Computed values

Sc$_{3}$In$_{3}$TiSe$_{8}$ (scandium indium titanium selenide) in R-3m, no. 166
functional: MACE-MPA-0 (machine-learned potential)
Hill shear modulus: 21.89 GPa
Young's modulus (Voigt–Reuss–Hill average): 53.06 GPa
second-order elastic constant C$_{11}$: 70.02 GPa
second-order elastic constant C$_{12}$: 12.42 GPa
second-order elastic constant C$_{13}$: 14.00 GPa
second-order elastic constant C$_{33}$: 56.16 GPa